Relaxed structures from a DFT study of the gas-phase ligand exchange Nb(N(CH3)2)5 + BH3 → NbH(N(CH3)2)4 + BH2N(CH3)2

They can include metastable forms and fragments. Learned potentials proposed many of the starting structures.

The products' complex (1 B, 10 C, 33 H, 5 N and 1 Nb atoms, singlet), relaxed in ωB97X-D3(BJ):
50
pbc="F F F"
Nb -0.141 0.143 -0.141
C 0.036 -2.834 0.216
H 0.122 -2.421 1.234
H 0.603 -3.781 0.209
H -1.028 -3.034 0.02
N 0.582 -1.894 -0.771
C 0.335 -2.415 -2.117
H 0.655 -1.674 -2.86
H 0.912 -3.343 -2.279
H -0.732 -2.642 -2.263
C 2.978 0.768 -0.014
H 2.782 1.684 0.567
H 4.034 0.479 0.144
H 2.834 0.985 -1.078
N 2.077 -0.313 0.402
C 2.372 -0.629 1.803
H 3.403 -1.012 1.901
H 2.265 0.262 2.439
H 1.699 -1.408 2.182
C -3.028 -0.924 0.559
H -2.675 -0.836 1.594
H -3.37 -1.968 0.407
H -3.918 -0.271 0.457
N -1.998 -0.551 -0.38
C -2.46 -0.605 -1.754
H -3.306 0.09 -1.917
H -1.657 -0.311 -2.451
H -2.799 -1.619 -2.043
C 0.022 2.518 -2.22
H -0.716 2.511 -3.047
H 0.928 2.002 -2.561
H 0.276 3.578 -2.023
N -0.51 1.886 -1.029
C -1.682 2.622 -0.561
H -2.093 2.172 0.351
H -1.424 3.676 -0.34
H -2.476 2.631 -1.332
C -0.58 0.224 2.803
H -1.49 0.627 3.288
H 0.214 0.174 3.571
H -0.804 -0.816 2.511
N -0.188 1.02 1.658
C 0.317 2.319 2.042
H -0.444 2.886 2.614
H 1.217 2.247 2.685
H 0.579 2.902 1.148
B 2.122 -1.582 -0.529
H 2.642 -1.31 -1.591
H 2.664 -2.531 0.025
H 0.848 0.314 -1.528

An intermediate (1 B, 10 C, 33 H, 5 N and 1 Nb atoms, singlet), relaxed in ωB97X-D3(BJ):
50
pbc="F F F"
Nb -0.208 -0.056 0.027
C -0.529 -3.153 -0.257
H -0.907 -3.03 0.766
H 0.325 -3.856 -0.218
H -1.323 -3.63 -0.864
N -0.139 -1.878 -0.823
C 0.26 -2.035 -2.214
H 0.622 -1.088 -2.635
H 1.067 -2.788 -2.317
H -0.585 -2.385 -2.841
C 2.743 0.718 1.244
H 3.611 0.352 1.821
H 3.116 1.392 0.455
H 2.095 1.285 1.919
N 1.995 -0.408 0.671
C 2.899 -1.217 -0.158
H 3.322 -0.632 -0.991
H 3.74 -1.595 0.449
H 2.356 -2.075 -0.565
C -2.977 -0.954 -1.029
H -2.326 -1.662 -1.547
H -3.528 -0.368 -1.79
H -3.731 -1.52 -0.449
N -2.21 -0.067 -0.161
C -3.145 0.853 0.473
H -3.895 0.304 1.074
H -2.625 1.562 1.123
H -3.704 1.428 -0.291
C 1.582 1.549 -1.943
H 1.651 1.379 -3.035
H 2.365 0.961 -1.46
H 1.794 2.621 -1.765
N 0.266 1.186 -1.45
C -0.749 1.943 -2.176
H -1.757 1.686 -1.832
H -0.599 3.031 -2.038
H -0.686 1.738 -3.262
C -0.844 0.898 2.942
H -1.734 1.505 3.203
H -0.06 1.124 3.688
H -1.111 -0.161 3.045
N -0.393 1.194 1.596
C -0.161 2.624 1.446
H -1.099 3.203 1.571
H 0.546 2.994 2.214
H 0.256 2.86 0.459
B 1.314 -1.286 1.777
H 0.048 -1.254 1.589
H 1.589 -2.459 1.671
H 1.464 -0.832 2.887
